DFT results

hybrid DFT (HSE06) gives Zn$_\text{Cu}$ (site 1 of 2) in enargite-type Cu$_{3}$S$_{4}$Sb (1 in 12) a substitutional energy of -0.06 eV.
PET-MAD-S 1.6 (machine-learned potential) gives Sn substituting for As in Sc4GeAsTe2 (P2/m) (1 in 4) a substitutional energy of 2.22 eV.
hybrid DFT (HSE06) predicts that Y$_\text{Zr}$ in GeRhZr$_{4}$ (No. 97) (1 in 16) has a substitutional energy of 0.45 eV.
PET-OMAD-S (machine-learned potential) gives Pd substituting for Mo (site 1 of 2) in δ-MoN (P63mc) (1 in 16) a substitutional energy of 3.48 eV.
DFT (r2SCAN) predicts that Pb substituting for In (site 3 of 3) in In6AlP7 (C2) (1 in 12) has a substitutional energy of 1.70 eV.
DFT (r2SCAN) predicts that Sb$_\text{Cr}$ (6-fold site) in C$_{2}$Cr$_{3}$Ga (No. 194) (1 in 24) (remark: doubtful) has a substitutional energy of 5.82 eV.
DFT (PBEsol) gives Pt$_\text{Ga}$ in Heusler Co$_{2}$GaMn (1 in 8) a substitutional energy of 1.45 eV.
DFT (PBEsol) predicts that Si$_\text{As}$ in AsGa$_{6}$P$_{4}$Sb (No. 6) (1 in 4) has a substitutional energy of 0.95 eV.
DFT (PBEsol) gives Pd$_\text{Rh}$ (site 2 of 2) in AgLa$_{8}$Rh$_{5}$ (No. 82) (1 in 10) a substitutional energy of -0.02 eV.
MACE-MPA-0 (machine-learned potential) predicts that Ga$_\text{Zn}$ in Al$_{2}$LaPd$_{4}$Zn (No. 166) (1 in 4) has a substitutional energy of -0.10 eV.
DFT (r2SCAN) predicts that Na$_\text{Ba}$ in Ba$_{3}$NiO$_{4}$ (No. 167) (1 in 12) has a substitutional energy of 3.22 eV.
MACE-MPA-0 (machine-learned potential) predicts that O$_\text{N}$ (next to 5 Ti and 1 Zr) in N$_{5}$Ti$_{4}$Zr (No. 87) (1 in 15) has a substitutional energy of -1.75 eV.
TM predicts that Ag substituting for In (11-fold site) in BaAu4In6 (P-6m2) (1 in 18) (remark: doubtful: it includes the strain energy of another functional's geometry) has a substitutional energy of 0.13 eV.
r2SCAN+rVV10 gives Br substituting for I in Cr2Se2ClI (Pmm2) (1 in 4) a substitutional energy of -0.54 eV.
hybrid DFT (HSE06) predicts that N substituting for C (site 3 of 5) in WTi2Si2C5 (R3m) (1 in 20) has a substitutional energy of -2.46 eV.
hybrid DFT (HSE06) gives Pt$_\text{Ru}$ (next to 6 Ru and 8 Ti) in Ru$_{3}$ScTi$_{2}$ (No. 123) (1 in 12) a substitutional energy of -0.75 eV.